Task: estimate the HSE06 result for an In-on-Bi substitution in Pd2BiO4 (P-1, no. 2) (1/4 substitution).
Answer: electronic DOS in a window of about ±0.4 eV centered on the Fermi energy 0.034 states/eV per atom

Task: estimate the MS1 result for a Nb-on-Ti substitution (site 3 of 7) in Ti7Cu3Al4 (P4mm, no. 99) (14.3% Nb doping).
Answer: electronic DOS in a window of about ±0.4 eV centered on the Fermi energy 0.831 states/eV per atom

Task: estimate the r²SCAN+D3(BJ)-ATM+SOC result for a neutral In vacancy (site 2 of 2) in PtPd12In3 (P4/mmm, no. 123) (32-atom supercell).
Answer: electronic DOS in a window of about ±0.4 eV centered on the Fermi energy 0.980 states/eV per atom

Q: What does r²SCAN give for a Br-on-S substitution (next to 1 Ag and 3 Ni) in Ni6AgS8 (R-3, no. 148) (1/16 substitution)?
A: The electronic DOS in a window of about ±0.4 eV centered on the Fermi energy is 0.550 states/eV per atom.

Task: estimate the vdW-DF3-opt2 result for Ta5Nb3C4 (Cm, no. 8).
Answer: electronic DOS in a window of about ±0.4 eV centered on the Fermi energy 0.369 states/eV per atom

Task: estimate the r²SCAN+SOC result for a Sc-on-Ir substitution in IrSn2 (Fm-3m, no. 225) (1/8 substitution).
Answer: electronic DOS in a window of about ±0.4 eV centered on the Fermi energy 0.432 states/eV per atom

Task: estimate the HSE06 result for Ba2N2F (C2/c, no. 15).
Answer: electronic DOS in a window of about ±0.4 eV centered on the Fermi energy 0.157 states/eV per atom

Task: estimate the PBEsol result for a neutral O interstitial defect in Li2WF6 (P-31m, no. 162) (27-atom supercell).
Answer: electronic DOS in a window of about ±0.4 eV centered on the Fermi energy 0.589 states/eV per atom

Q: What does LDA give for a Mo-on-vanadium substitution in TiAl3-type VPd3 (20% Mo doping)?
A: The electronic DOS in a window of about ±0.4 eV centered on the Fermi energy is 0.943 states/eV per atom, the spin polarization near the Fermi level is 12.39 %, the total magnetization of the cell is 1.546 μ_B and the largest local spin magnetic moment μ_spin is 0.374 μ_B.

Task: estimate the r²SCAN+rVV10 result for L11 PtCu.
Answer: electronic DOS in a window of about ±0.4 eV centered on the Fermi energy 0.490 states/eV per atom

Q: What does PBEsol give for a neutral Sr interstitial in Sr2Pd4Sn3As (P-4m2) (30-atom cell)?
A: The electronic DOS in a window of about ±0.4 eV centered on the Fermi energy is 0.483 states/eV per atom.

Task: estimate the PBEsol+SOC result for a Ta-on-Np substitution in neptunium dihydride (Fm-3m, no. 225) (1/16 substitution) (remark: not the ground state).
Answer: electronic DOS in a window of about ±0.4 eV centered on the Fermi energy 1.336 states/eV per atom, total magnetization of the cell 50.09 μ_B, largest local spin magnetic moment μ_spin 3.173 μ_B and maximum absolute local orbital moment 2.852 μ_B